{"compound": "KrF2", "space_group": "I4/mmm", "system": "4 GPa", "method": "r2SCAN+D3(BJ)", "cell length a [Å]": 3.819, "lattice constant c [Å]": 6.355, "ρ_calc [g/cm³]": 4.364, "average nearest-neighbor distance ⟨d_NN⟩ [Å]": 1.893, "minimum distance from Kr to any other atom [Å]": 1.893, "experiment": "KrF2 (solid) at ambient pressure: density = 3.24 g/cm³"}
{"compound": "monoclinic BaBiO3", "space_group": "C2/m", "system": "uniaxial ε_[001] = +3%, ε_⊥ = 0", "method": "HSE06", "average nearest-neighbor distance ⟨d_NN⟩ [Å]": 2.270, "minimum first-shell distance around O [Å]": 2.114, "longest O bond length in the first coordination shell [Å]": 2.344}
{"compound": "Pb3Zn3SeTe5", "space_group": "P2/m", "method": "r2SCAN", "E_form [eV/atom]": -0.3}
{"compound": "Mo2CrSi6", "space_group": "C222", "method": "MN12-SX", "calculated minimum vertical band gap [eV]": 0.835}
{"compound": "Zr2PdCu", "space_group": "P4/mmm", "method": "PBEsol", "density of states within about 0.2 eV of the Fermi energy [states/eV per atom]": 1.067, "mean Fermi speed [10⁵ m/s]": 3.425}
{"compound": "FeNi2Te4", "space_group": "C2/m", "method": "PBEsol+DMFT", "largest persistent d-electron local moment in the paramagnet [Bohr magnetons]": 0.548, "largest unscreened (instantaneous) d-shell local moment [Bohr magnetons]": 1.749, "mass enhancement factor": 1.427}
{"compound": "ordered Mg0.25Cd0.25Hg0.5Se", "space_group": "P-1", "method": "r2SCAN", "conduction-band effective mass [m_e]": 0.32}
{"compound": "AuZn5Ga4", "space_group": "R-3m", "method": "HSE06", "calculated band gap [eV]": 0.0}
{"compound": "Si4H8N2S2", "space_group": "C2/c", "system": "(100) in-plane biaxial strain of -3%, no out-of-plane cell relaxation", "method": "r2SCAN+rVV10", "average nearest-neighbor distance ⟨d_NN⟩ [Å]": 1.561, "minimum first-shell distance around N [Å]": 1.467, "longest N bond length in the first coordination shell [Å]": 1.467}
{"compound": "ordered Mg0.25Cd0.25Zn0.5O", "space_group": "I-4m2", "method": "TPSS", "remark": "doubtful: it includes the strain energy of another functional's geometry", "E_form [eV/atom]": -1.6}
{"compound": "NpNi2Si2", "space_group": "I4/mmm", "system": "ε_biax = +1.5% in the (110) plane", "method": "HSE06", "net magnetic moment μ [μB per atom]": 0.0}
{"compound": "PtNi2Si", "space_group": "I-4m2", "method": "MACE-MPA-0 (machine-learned potential)", "Voigt–Reuss–Hill shear modulus [GPa]": 42.68, "E_VRH [GPa]": 120.6, "c11 [GPa]": 248.3, "c12 [GPa]": 230.4, "c13 [GPa]": 203.2, "c33 [GPa]": 299.7}
{"compound": "MgMoF6", "space_group": "P-31c", "system": "(0001) in-plane biaxial strain of +1.6%, no out-of-plane cell relaxation", "method": "HSE12s", "calculated band gap [eV]": 2.8}
{"compound": "Bi3RuAl2O9", "space_group": "P-3m1", "method": "r2SCAN", "mean atomic volume [Å^3/atom]": 11}
{"compound": "NaLi2MoO4", "space_group": "P-421m", "method": "PBEsol", "calculated band gap [eV]": 0.0}
{"compound": "NaLiV2Se3S", "space_group": "C2/m", "system": "+1.5% biaxial strain in the (001) plane", "method": "PBEsol", "remark": "doubtful: the gap is so narrow that the bands may be inverted", "hole conductivity effective mass (directional harmonic mean) [m_e]": 1.213}